Computed values

[r2SCAN+rVV10 and r2SCAN] triclinic LiC5H3O2N4·2H2O in P1, triclinic: frequency of the strongest IR mode = 3259 cm⁻¹, integrated intensity of the strongest infrared absorption band = 4617 km/mol, sum of infrared (IR) band intensities = 20226 km/mol, largest ωLO among the polar modes = 3477 cm⁻¹